Calculated properties

* ordered InSe0.75S0.25, Ga atom occupying an In lattice site (Ga_In) (site 1 of 4) in a sheet, 25% Ga doping: HSEsol+SOC computed widest DOS gap near the Fermi level E_F 2.264 eV, computed occupied-unoccupied gap 2.264 eV